{"formula": "CoRh3Ir12", "sg": "P4/mmm", "xc": "DFT (r2SCAN)", "total magnetic moment per atom [μB per atom]": 0.00}
{"formula": "ScTe3", "sg": "P2_1/m", "xc": "r2SCAN+rVV10", "mean imaginary part of the interband dielectric function from 800 to 2500 nm": 13}
{"formula": "Ti5Sn2C3", "sg": "R-3m", "xc": "DFT (r2SCAN)", "R at λ = 450 nm [%]": 47, "R at λ = 550 nm [%]": 47, "R at λ = 633 nm [%]": 47, "R at λ = 650 nm [%]": 48}
{"formula": "VCr5Ir6", "sg": "Immm", "xc": "DFT (r2SCAN)", "largest magnetic moment from the spin density integrated over an atomic sphere [μB]": 2.71}
{"formula": "KGe2Cl5", "sg": "I4/mcm", "xc": "hybrid DFT (HSE06)", "calculated band gap [eV]": 3.49}
{"formula": "MoInSn", "sg": "Fddd", "xc": "DFT (r2SCAN)", "interband imaginary permittivity ε″ at 0.5 eV": 44, "interband imaginary permittivity ε″ at 0.75 eV": 29, "interband imaginary permittivity ε″ at 1 eV": 24, "interband imaginary permittivity ε″ at 1.25 eV": 23, "interband imaginary permittivity ε″ at 1.5 eV": 22, "interband imaginary permittivity ε″ at 2 eV": 18}
{"formula": "VRh4Zn3", "sg": "R-3m", "xc": "DFT (r2SCAN)", "R at λ = 450 nm [%]": 65, "R at λ = 550 nm [%]": 62, "R at λ = 633 nm [%]": 64, "R at λ = 650 nm [%]": 64}
{"formula": "YNiRh", "sg": "Imma", "xc": "DFT (r2SCAN)", "R at λ = 450 nm [%]": 57, "R at λ = 550 nm [%]": 58, "R at λ = 633 nm [%]": 57, "R at λ = 650 nm [%]": 57}